Computed values

We ran r²SCAN+D3(BJ) on ScWB₂ (space group Amm2) and found that its calculated band-gap energy is 0.0 eV.

When SrRuP (space group P4/nmm) is calculated with HISS, the calculated band-gap energy is 0.0 eV.

When Cs₃RbK₂Au₃Cl₃ (space group Cm) is calculated with r²SCAN, the calculated band-gap energy is 3.1 eV.

We ran optB88-vdW on Cs₂ScO₆Cl (space group Fm3̄m) and found that its calculated band-gap energy is 0.0 eV.

We ran HSE on Hf₄PtRh (space group P4/mmm) and found that its calculated band-gap energy is 0.0 eV.

We ran mBEEF on Cu₂ZnSnSe₂S₂ (space group Cmm2) and found that its calculated band-gap energy is 0.0 eV.

When PtRhCu2 (space group Cmmm) is calculated with HSE, the calculated band-gap energy is 0.0 eV.

We ran HSE on ZrPbPtS6 (space group P3m1) (on the lattice of ZrSnPtS6) and found that its calculated band-gap energy is 0.9 eV.

We ran HSE on ScAl₂N₃ (space group P3m1) (under 8 GPa) and found that its calculated band-gap energy is 4.2 eV.

When Rb2HgSe (space group Fm-3m) is calculated with evGW0@r²SCAN, the calculated band-gap energy is 3.2 eV.

When Zr3SSeTe4 (space group P3m1) (+2% biaxial strain in the (0001) plane, other dimensions held) is calculated with HSE, the calculated band-gap energy is 0.0 eV.

When rhombohedral BaTiO₃ (uniaxial strain ∥ [112̄0]: +0.75%) is calculated with HSE, the calculated band-gap energy is 3.8 eV. Experiment gives unstrained BaTiO3 (P4mm) a band gap of 3.1 eV (single crystal).

We ran r²SCANh on In₃Al₃NP₅ (space group P3m1) (uniaxial strain ∥ [11̄00]: +1%) (remark: doubtful) and found that its calculated band-gap energy is 0.3 eV.

We ran HSE on Na₂InGaSe₄ (space group I4̄) and found that its calculated band-gap energy is 2.6 eV.

When K₄SeSO₆ (space group P3m1) ((0001) plane strained biaxially by -1%) is calculated with r²SCAN, the calculated band-gap energy is 4.8 eV.

We ran WC on ZnSiN₂ (space group R3̄m) (uniaxial strain ∥ [0001]: +0.5%) and found that its calculated band-gap energy is 2.2 eV.

When TlGaSSe (space group P6₃mc) is calculated with HSE06+D3(BJ), the calculated band-gap energy is 0.9 eV.

When MgAu2Al (space group P63/mmc) is calculated with GGA-PBEsol, the calculated band-gap energy is 0.0 eV.

When Ti₆Si₂P (space group P6̄2m) is calculated with r²SCAN, the calculated band-gap energy is 0.0 eV.

We ran MVS on Hf2TiFe6Sn3 (space group Immm) and found that its calculated band-gap energy is 0.0 eV.

We ran HSE on Ti2GaN (space group R-3m) (at 10 GPa) and found that its calculated band-gap energy is 0.0 eV.

When BeC₂ (space group P4₂/mnm) is calculated with HSE, the calculated band-gap energy is 2.7 eV.

We ran HSE on Zr2Fe2Al (space group Immm) (-1.5% uniaxial strain along [100]) and found that its calculated band-gap energy is 0.0 eV.

When Hf₂ZnCu (space group P4/mmm) is calculated with WC, the calculated band-gap energy is 0.0 eV.

When La₂SnGe (space group Pm) is calculated with rVV10, the calculated band-gap energy is 0.0 eV.

When Mg₂Rh (space group P3̄m1) is calculated with HSE, the calculated band-gap energy is 0.0 eV.

When Sr₂PdSe (space group R3̄m) is calculated with MS2, the calculated band-gap energy is 0.7 eV.

We ran HSE on thortveitite-type Sc₂Ge₂O₇ ((100) plane strained biaxially by +3%) and found that its calculated band-gap energy is 5.9 eV.

We ran MVS on LaBiV₂O₈ (space group I4̄m2) and found that its calculated band-gap energy is 3.2 eV.

We ran HSE on Sr2HfAlO6 (space group Fm-3m) and found that its calculated band-gap energy is 0.0 eV.

When wolframite-type NiWO₄ is calculated with HSEsol (remark: not the ground state), the calculated band-gap energy is 3.3 eV. Experiment gives it a band gap of 2.97 eV (wolframite).

We ran HSE on WS (space group I4₁md) (cell parameters taken from NbS) and found that its calculated band-gap energy is 0.0 eV.